Computed values

Crystal; Case; Theory; Remark; Work function shift relative to the uncoated surface, from the vacuum potential step in the absence of band bending [eV]
bare monoclinic ZrO2(001); ordered monolayer of the amine C6H7N (R-NH2 → RNH2*, R = phenyl), 2.48 molecules per nm², 2 per cell; r2SCAN+rVV10 on rev-vdW-DF2 geometries; "this kind of calculation missed its lab check; such changes were mostly too negative; the surface may rebuild to a lower form; includes a rearrangement of the surface"; -1.29